DFT results

- YCr0.25P0.75O4 (I41/amd), random alloy: r2SCAN+U average sphere-integrated spin moment magnitude per Cr atom 0.77 μ_B
- Ca0.375Sr0.625V3O7 (Pnma), random solid solution: r2SCAN+U average sphere-integrated spin moment magnitude per V atom 0.70 μ_B
- Ta2V0.75Fe0.25O6 (P42/mnm), random solid solution: r2SCAN+U average sphere-integrated spin moment magnitude per V atom 2.15 μ_B, average sphere-integrated spin moment magnitude per Fe atom 3.48 μ_B
- V0.25Cd0.75S (P63mc), random solid solution: r2SCAN+rVV10 average sphere-integrated spin moment magnitude per V atom 2.29 μ_B
- LaAl0.75Cu0.25O3 (R-3c), random solid solution: r2SCAN meta-GGA average sphere-integrated spin moment magnitude per Cu atom 0.94 μ_B
- GdGa0.875V0.125O3 (Pnma), random solid solution: r2SCAN+U average sphere-integrated spin moment magnitude per Gd atom 6.86 μ_B, average sphere-integrated spin moment magnitude per V atom 1.49 μ_B
- V3Ge0.5Ga0.5 (Pm-3n), random solid solution: r2SCAN meta-GGA average sphere-integrated spin moment magnitude per V atom 0.88 μ_B
- Cr0.5Co1.5B (I4/mcm), random solid solution: r2SCAN meta-GGA average sphere-integrated spin moment magnitude per Co atom 1.31 μ_B, average sphere-integrated spin moment magnitude per Cr atom 1.35 μ_B, average sphere-integrated spin moment magnitude per B atom 0.06 μ_B
- Ti0.5V0.5O2 (C2/m), random solid solution: r2SCAN+U average sphere-integrated spin moment magnitude per V atom 0.76 μ_B
- Ce0.25La0.75Fe2P2 (I4/mmm), random alloy: r2SCAN meta-GGA average sphere-integrated spin moment magnitude per Ce atom 0.99 μ_B, average sphere-integrated spin moment magnitude per Fe atom 2.33 μ_B
- Gd0.25La1.75O3 (Ia-3), random solid solution: r2SCAN meta-GGA average sphere-integrated spin moment magnitude per Gd atom 6.87 μ_B
- Cr0.083Bi1.917Te3 (R-3m), random solid solution: r2SCAN+rVV10 average sphere-integrated spin moment magnitude per Cr atom 3.22 μ_B
- Fe0.25Ti0.75B (Pnma), random solid solution: r2SCAN meta-GGA average sphere-integrated spin moment magnitude per Ti atom 0.07 μ_B, average sphere-integrated spin moment magnitude per Fe atom 2.24 μ_B
- Cr0.5Fe1.5O3 (R-3c), random solid solution: r2SCAN+U average sphere-integrated spin moment magnitude per Fe atom 3.89 μ_B, average sphere-integrated spin moment magnitude per Cr atom 2.34 μ_B, average sphere-integrated spin moment magnitude per O atom 0.05 μ_B
- Sr0.7Ba1.3CuO3 (Immm), random solid solution: r2SCAN meta-GGA average sphere-integrated spin moment magnitude per Cu atom 0.43 μ_B
- LaCo0.5Ti0.5O3 (Pnma), random solid solution: r2SCAN+U average sphere-integrated spin moment magnitude per Co atom 2.55 μ_B
- LuV0.75Mn0.25O3 (Pnma), random alloy: r2SCAN+U average sphere-integrated spin moment magnitude per V atom 1.41 μ_B, average sphere-integrated spin moment magnitude per Mn atom 3.74 μ_B
- Co0.5Cu1.5MnSn (Fm-3m), random alloy: r2SCAN meta-GGA average sphere-integrated spin moment magnitude per Co atom 1.54 μ_B, average sphere-integrated spin moment magnitude per Mn atom 3.86 μ_B
- Mg0.5Ni1.5GeO4 (Fd-3m), random solid solution: r2SCAN+U average sphere-integrated spin moment magnitude per Ni atom 1.70 μ_B, average sphere-integrated spin moment magnitude per O atom 0.05 μ_B
- Ga0.867Mo0.133As (F-43m), random alloy: r2SCAN meta-GGA average sphere-integrated spin moment magnitude per Mo atom 1.80 μ_B
- Gd0.25Bi0.75VO4 (I41/amd), random alloy: r2SCAN meta-GGA average sphere-integrated spin moment magnitude per Gd atom 6.88 μ_B
- Gd0.25In1.75O3 (Ia-3), random solid solution: r2SCAN meta-GGA average sphere-integrated spin moment magnitude per Gd atom 6.83 μ_B
- Cr0.75Ti0.25B2 (P6/mmm), random alloy: r2SCAN meta-GGA average sphere-integrated spin moment magnitude per Cr atom 1.89 μ_B
- NbS0.5Se1.5 (P63/mmc), random solid solution: r2SCAN+rVV10 average sphere-integrated spin moment magnitude per Nb atom 0.47 μ_B